First-principles data

PET-OMat-S (machine-learned potential) gives V<sub>3</sub>TeSe (Cmcm) (remark: doubtful: it includes the strain energy of another functional's geometry) a ΔH<sub>f</sub> of -0.4 eV per atom.

HSE06 predicts that Na<sub>2</sub>HgSnSe<sub>4</sub> (I-42m) has an a-axis lattice constant of 7.748 Å, a c-axis lattice parameter of 6.913 Å, a D<sub>calc</sub> of 5.451 g/cm^3, a mean NN distance of 2.740 Å and an avg. distance from Hg to its 4 NNs of 2.726 Å.